Mo<sub>3</sub>Nb<sub>3</sub>Pt<sub>2</sub> intermetallic (R32, no. 155) / SevenNet-0 (machine-learned potential) / bulk modulus B<sub>0</sub> 230 GPa
MgNiIn (I4mm) / SevenNet-l3i5 (machine-learned potential) / bulk modulus B<sub>0</sub> 73 GPa
W<sub>3</sub>Ru intermetallic (Fm-3m, no. 225) / PBEsol / bulk modulus B<sub>0</sub> 322 GPa
CaMgSb (calcium magnesium antimonide) (I4/mmm, no. 139) / r2SCAN / bulk modulus B<sub>0</sub> 46 GPa
Sc<sub>3</sub>GaN (scandium gallium nitride) (Pm-3m, no. 221) / r2SCAN / bulk modulus B<sub>0</sub> 119 GPa
Lu<sub>2</sub>CdSiO<sub>6</sub> (R-3, no. 148) / PBEsol / bulk modulus B<sub>0</sub> 144 GPa
Ca<sub>6</sub>AlPbO<sub>2</sub> (calcium aluminum lead oxide) (Fm-3m, no. 225) / SG4 / bulk modulus B<sub>0</sub> 55 GPa
SrBaH<sub>3</sub>Cl (C2/m, no. 12) / PBEsol / bulk modulus B<sub>0</sub> 38 GPa
Fe<sub>3</sub>GaPb<sub>2</sub> intermetallic (P6/mmm, no. 191) / PBEsol / bulk modulus B<sub>0</sub> 107 GPa
HgLi<sub>2</sub>SiS<sub>2</sub>Se<sub>2</sub> (C2, no. 5) / PET-OMat-S (machine-learned potential) / bulk modulus B<sub>0</sub> 36 GPa
AgMn<sub>2</sub>GaTe<sub>4</sub> (silver manganese gallium telluride) (I-42m, no. 121) / PBEsol / bulk modulus B<sub>0</sub> 45 GPa
Ba2TcH7 (Cm) / HSE06 / bulk modulus B<sub>0</sub> 38 GPa